Calculated properties

Compound	System	Functional	Remark	W 4f7/2 binding energy (referenced to the Fermi level, calibrated to one measured line) [eV]	W 4f7/2 CLS relative to the substrate component [eV]	W 4f7/2 core-level shift excluding final-state screening, relative to the same line of the substrate [eV]	Final-state (screening) contribution to the W 4f7/2 binding energy shift from the substrate line [eV]
clean (110) surface of tungsten	surface W atom (bonded to 10 W, and to Cl and W of the adsorbate; 0.1 Å above the adsorbate-free surface's top heavy atom) beside reacted WOCl4 (split into ClOW (on W) and 3 × Cl (on W)), coverage 0.88 per nm²	r2SCAN ΔSCF on r2SCAN+rVV10 geometries	its lab check passed, but had no case like this; other products may be lower	31.42	0.03	0.17	-0.14